Calculated properties

compound, system, method, remark, result
"O-covered Mo(110) (0.50 ML, threefold sites, 2×1)", "O atom (bonded to Mo, and to 3 Mo of the surface) of intact adsorbed MoO2Cl2, adsorbed at an areal density of 0.89/nm²", r2SCAN+rVV10, "partly dissociated, with a bond stretched by over 18%", bond distance R(O–Mo) 2.07 Å; shortest O–Mo_surf bond distance 2.04 Å; distance from O to the farthest surface Mo atom bonded to it 2.20 Å; Δz above the uppermost heavy atom of the adsorbate-free surface 0.2 Å
"bare Ge(100), with buckled dimers (p(2×2))", "O atom (in ClMoO2; bonded to Mo, and to Ge of the surface) of the adsorbed product of the step MoO2Cl2 → MoO2Cl* + Cl*, coverage 0.78 per nm²", r2SCAN+rVV10, the product may have lower forms, bond distance R(O–Mo) 1.84 Å; oxygen–germanium bond distance to the surface 1.89 Å; Δz above the uppermost heavy atom of the adsorbate-free surface 1.0 Å
"clean In₂O₃(111) (bixbyite, space group Ia-3)", "O atom (in ClMoO2; bonded to Mo, and to In of the surface; one of 2 alike) of the adsorbed product of the step MoO2Cl2 → MoO2Cl* + Cl*, adsorbed at an areal density of 0.56/nm²", r2SCAN+rVV10, the product may have lower forms, bond distance R(O–Mo) 1.74 Å; oxygen–indium bond distance to the surface 2.31 Å; Δz above the uppermost heavy atom of the adsorbate-free surface 0.9 Å
bare anatase TiO2(101), "O atom (in ClMoO2; bonded to Mo, and to Ti of the surface) of the adsorbed product of the step MoO2Cl2 → MoO2Cl* + Cl*, coverage 0.86 per nm²", r2SCAN+rVV10, the product may have lower forms, bond distance R(O–Mo) 1.75 Å; oxygen–titanium bond distance to the surface 2.13 Å; Δz above the uppermost heavy atom of the adsorbate-free surface 1.2 Å
bare bixbyite Y2O3(111), "O atom (in ClMoO2; bonded to Mo, and to Y of the surface) of reacted MoO2Cl2 (split into ClMoO2 (on O and Y) and Cl (on Y)), coverage 0.52 per nm²", r2SCAN+rVV10, other products may be lower, bond distance R(O–Mo) 1.76 Å; oxygen–yttrium bond distance to the surface 2.43 Å; Δz above the uppermost heavy atom of the adsorbate-free surface 1.4 Å
clean (111) surface of platinum, "O atom (in Cl2MoO; bonded to Mo) of the adsorbed product of the step MoO2Cl2 → MoOCl2* + O*, adsorbed at an areal density of 0.94/nm²", r2SCAN+rVV10, the program warned about the relaxation's electronic state; the product may have lower forms, bond distance R(O–Mo) 1.66 Å; Δz above the uppermost heavy atom of the adsorbate-free surface 3.0 Å
hydroxylated m-ZrO₂(001) slab with 7.5 bridge-bonded OH per nm² of surface, "O atom (in ClMoO2; bonded to Mo) of the adsorbed product of the step O-H* + MoO2Cl2 → O-MoO2Cl* + HCl, adsorbed at an areal density of 0.93/nm²", r2SCAN+rVV10, the product may have lower forms, bond distance R(O–Mo) 1.69 Å; Δz above the uppermost heavy atom of the adsorbate-free surface 2.4 Å
hydroxylated wurtzite ZnO(0001) (5.6 bridging OH/nm²), "O atom (in ClMoO2; bonded to Mo, and to Zn of the surface) of the adsorbed product of the step O-H* + MoO2Cl2 → O-MoO2Cl* + HCl, adsorbed at an areal density of 0.92/nm²", r2SCAN+rVV10, the slab has an unscreened polarization field; the product may have lower forms, bond distance R(O–Mo) 1.78 Å; oxygen–zinc bond distance to the surface 1.97 Å; Δz above the uppermost heavy atom of the adsorbate-free surface 0.5 Å
clean (0001) surface of ruthenium, "O atom (in MoO2; bonded to Mo) of the adsorbed product of the step MoO2Cl* → MoO2* + Cl* (earlier: MoO2Cl2 dissociates at its bond to Cl), adsorbed at an areal density of 0.99/nm²", r2SCAN+rVV10, the product may have lower forms, bond distance R(O–Mo) 1.70 Å; Δz above the uppermost heavy atom of the adsorbate-free surface 3.4 Å
clean (111) surface of copper, "O atom (bonded to Mo) of intact adsorbed MoO2Cl2, adsorbed at an areal density of 1.14/nm²", r2SCAN+rVV10, "partly dissociated, with a bond stretched by over 18%; at best metastable, as a reacted form is lower", bond distance R(O–Mo) 1.68 Å; Δz above the uppermost heavy atom of the adsorbate-free surface 3.3 Å
"bare, unpassivated (101̄0) GaN", "O atom (in Cl2MoO2; bonded to Mo, and to Ga of the surface) of reacted MoO2Cl2 (split into ClMoO2 (on Ga and N) and Cl (on Ga)), adsorbed at an areal density of 1.01/nm²", r2SCAN+rVV10, other products may be lower, bond distance R(O–Mo) 1.76 Å; oxygen–gallium bond distance to the surface 1.95 Å; Δz above the uppermost heavy atom of the adsorbate-free surface 1.6 Å
amorphous InGaZnO₄ surface at a coverage of 6.9 OH per nm², "surface O atom (bonded to Mo of the adsorbate; 1.9 Å above the adsorbate-free surface's top heavy atom) beside reacted MoF6 (turned into F6MoO (with O from the slab, on In and Zn)), adsorbed at an areal density of 0.86/nm²", r2SCAN+rVV10, "one small patch, and a learned potential made the glass; the surface is metastable, as it has a lower form; other products may be lower", distance from surface O to the bonded Mo atom of the adsorbate 1.66 Å
bare RuAl(110), "O atom (in Cl2MoO2; bonded to Mo, and to Al of the surface) of reacted MoO2Cl2 (split into Cl2MoO (on Al and Ru) and O (on Al and Ru)), coverage 1.00 per nm²", r2SCAN+rVV10, other products may be lower, bond distance R(O–Mo) 1.80 Å; oxygen–aluminum bond distance to the surface 1.92 Å; Δz above the uppermost heavy atom of the adsorbate-free surface 1.8 Å